DFT (PBE) gives K4ZnCrSe4 (space group No. 67) a calculated density of 3.20 g/cc, an energy relative to the most stable decomposition products of 63 meV per atom and an atomisation energy per atom of 2.83 eV atom⁻¹.
DFT (PBE) gives CrVO4 (space group Cmmm) a calculated density of 4.72 g/cc, an energy relative to the most stable decomposition products of 65 meV per atom, an atomisation energy per atom of 5.80 eV atom⁻¹ and a total DOS at the Fermi energy of 0.34 per eV per atom.
r2SCAN+U gives Sr2CoCrO5 (space group No. 26) a calculated density of 5.23 g/cc.
DFT (PBE) predicts that Ta6C5 (space group No. 12) has a calculated density of 14.30 g/cc, an energy relative to the most stable decomposition products of -35 meV per atom, an atomisation energy per atom of 8.65 eV atom⁻¹ and a total DOS at the Fermi energy of 0.33 per eV per atom.